First-principles data

aluminium antimonide(1 1 0) surface, 6.5 Å thin film / PBEsol / surface formation energy 0.66 J m-2
RbO3Cl(11-20) surface (R3m), 6.1 Å thin film / PBE / surface formation energy 0.11 J m-2
ordered Hf0.5Zr0.5C(11-20) surface (R-3m), 6.6 Å thin film / PBEsol / surface formation energy 3.60 J m-2
In3P2Sb (I-4m2), (100) surface, 4.3 Å film / PET-OMat-S (machine-learned potential) / surface formation energy 0.37 J m-2
9R-zinc(II) sulfide(11-20) surface (R3m), 5.6 Å thin film / PBE (remark: doubtful: it includes the strain energy of another functional's geometry) / surface formation energy 0.41 J m-2
layered α-lithium metaaluminate(11-20) surface, 8.4 Å thin film / rSCAN (remark: doubtful: it includes the strain energy of another functional's geometry) / surface formation energy 2.31 J m-2
ordered Zr0.5Ti0.5Si(0 1 0) surface (Pmn2_1), 13.4 Å thin film / PBE (remark: doubtful: it includes the strain energy of another functional's geometry) / surface formation energy 2.46 J m-2
RuFe2(0 0 1) surface (Fmmm), 6.2 Å thin film / PBE / surface formation energy 2.54 J m-2